Pm-3m RuAl(110) on P-4m2 InGaAs2(100) [zincblende (110)] / r2SCAN+rVV10 / shortest film–substrate distance: 2.39 angstrom / interfacial dipole energy: 0.52 eV
P6/mmm YSi2(10-11) on P-3m1 Ge2Sb2Te5(0001) / r2SCAN+rVV10 / shortest film–substrate distance: 3.00 angstrom / interfacial dipole energy: -0.09 eV